First-principles data

With rev-vdW-DF2, we obtain for the conversion of adsorbed NH₃ and adsorbed chlorine into adsorbed NH₂ and adsorbed HCl on Ir(111) (remark: this method missed its lab check) a reaction barrier referenced to the separately adsorbed reactants of 1.89 eV.